Crystal; Space group; System; Method; Remark; Surface energy [J/m²]; experimental value
(110) rock-salt sodium chloride surface; -; 7.9 Å film; PET-MAD-S 1.6 (machine-learned potential); -; 0.39; NaCl (Fm-3m): surface energy 0.3 J/m² (experimental)
(110) CNV2 surface; #123; 8.3 Å film; DFT-LDA; -; 1.65; -
argutite (germanium dioxide); -; (100) surface, 11.1 Å film; DFT-LDA; doubtful: it includes the strain energy of another functional's geometry; 1.41; -
(100) CoNi2Si6 surface; #71; 3.8 Å film; PW91; doubtful: it includes the strain energy of another functional's geometry; 1.40; -
(100) CoFeN surface; #31; 5.6 Å film; PET-OMat-S (machine-learned potential); -; 1.62; -
(001) AuHf2 surface; #139; 17.3 Å film; DFT (PBEsol); -; 2.91; -
(11-20) ordered Cd0.5Zn0.5 surface; #187; 8.7 Å film; DFT (PBE); -; 0.42; -
(010) Fe3Ni2 surface; #69; 3.8 Å film; DFT (PBEsol); -; 2.61; -
wurtzite GaSb; P63mc; (11-20) surface, 10.8 Å film; DFT-LDA; doubtful: it includes the strain energy of another functional's geometry; 0.58; -
(010) PdPtSi2 surface; #26; 18.2 Å film; DFT (PBE); -; 1.87; -
(001) N2NbTi surface; #141; 4.3 Å film; DFT-LDA; doubtful: it includes the strain energy of another functional's geometry; 1.78; -
(110) B2 cobalt aluminide surface; #221; 6.0 Å film; DFT (PBE); doubtful: it includes the strain energy of another functional's geometry; 2.17; -